Calculated properties

Q: What does DFT-r2SCAN give for a single O atom inserted into amorphous Mo36Si18N46 (mean of the per-cell values) (remark: not checked against measurements; a most stable site has a host atom moved to another place, and a lower one may have been missed; a learned potential made the glass)?
A: The zero-point correction to the solution energy at the most stable site (from triplet O2 gas) is 0.05 eV.